Calculated properties

detailed balance with unit sticking on rev-vdW-DF2 gives NO adsorbed on Mo/Si-terminated tetragonal MoSi2(110) (remark: this method missed its lab check on binding energies; some starts fell apart, so it may be short-lived) a log10 k_des(200 °C) in s⁻¹ of -16.1, a log10 k_des(300 °C) in s⁻¹ of -10.3 and a log10 k_des(400 °C) in s⁻¹ of -6.2.

detailed balance with unit sticking on r²SCAN+rVV10//rev-vdW-DF2 predicts that Ru(cod)(CO)3 adsorbed on Ru(0001) (cod: 1,5-cyclooctadiene) (remark: the same calculation in rev-vdW-DF2 missed its lab check on binding energies; a ligand is bound by another atom than usual) has a log10 k_des(200 °C) in s⁻¹ of -30.4, a log10 k_des(300 °C) in s⁻¹ of -21.5 and a log10 k_des(400 °C) in s⁻¹ of -15.3.

detailed balance with unit sticking on r²SCAN+rVV10//rev-vdW-DF2 predicts that CH3Br adsorbed on the Mo(111) surface (remark: the same calculation in rev-vdW-DF2 missed its lab check on binding energies) has a log10 k_des(200 °C) in s⁻¹ of 5.9, a log10 k_des(300 °C) in s⁻¹ of 7.3 and a log10 k_des(400 °C) in s⁻¹ of 8.3.

detailed balance with unit sticking on r²SCAN+rVV10//rev-vdW-DF2 predicts that AlH(CH3)Cl/NiAl(110) with mixed Al/Ni termination (remark: the same calculation in rev-vdW-DF2 missed its lab check on binding energies) has a log10 k_des(200 °C) in s⁻¹ of -6.1, a log10 k_des(300 °C) in s⁻¹ of -2.1 and a log10 k_des(400 °C) in s⁻¹ of 0.7.

detailed balance with unit sticking on RPBE//rev-vdW-DF2 gives Al(N(CH3)2)Cl2(ads) on Al3Ti(110) with outermost Al layer (remark: the same calculation in rev-vdW-DF2 missed its lab check on binding energies) a log10 k_des(200 °C) in s⁻¹ of 5.3, a log10 k_des(300 °C) in s⁻¹ of 7.5 and a log10 k_des(400 °C) in s⁻¹ of 9.0.

detailed balance with unit sticking on rev-vdW-DF2 predicts that RhCp(CO)2 adsorbed on Rh(111) (remark: this method missed its lab check on binding energies) has a log10 k_des(200 °C) in s⁻¹ of -15.1, a log10 k_des(300 °C) in s⁻¹ of -9.4 and a log10 k_des(400 °C) in s⁻¹ of -5.4.

detailed balance with unit sticking on RPBE//rev-vdW-DF2 gives surface-bound SiBr2 on silicon-terminated C54-TiSi2(111) (remark: the same calculation in rev-vdW-DF2 missed its lab check on binding energies; some starts fell apart, so it may be short-lived) a log10 k_des(200 °C) in s⁻¹ of 4.5, a log10 k_des(300 °C) in s⁻¹ of 6.6 and a log10 k_des(400 °C) in s⁻¹ of 8.1.

detailed balance with unit sticking on r²SCAN+rVV10//rev-vdW-DF2 predicts that H2 on (010)-oriented NiSi with a mixed Ni/Si terminating layer (crystal axes chosen so that b < a < c) (remark: the same calculation in rev-vdW-DF2 missed its lab check on binding energies) has a log10 k_des(200 °C) in s⁻¹ of 13.1, a log10 k_des(300 °C) in s⁻¹ of 13.4 and a log10 k_des(400 °C) in s⁻¹ of 13.5.